Computed values

| formula | space group | case | method | remark | isotropic hyperfine coupling constant of ¹⁷⁷Hf [MHz] | ¹⁷⁷Hf anisotropic hyperfine parameter b (A∥ = a + 2b) [MHz] |
|---|---|---|---|---|---|---|
| monoclinic hafnium oxide | P2₁/c | Ba_{Hf}, charge -1, spin 1/2, about C1 symmetry, nucleus: Hf with 7 O at 2.04 to 2.21 Å, 2.16 Å from the atom with the most spin | r2SCAN on HSE06 geometries | this charge is never the stable one; the isotropic part lacks core polarization | -9.67 | -0.53 |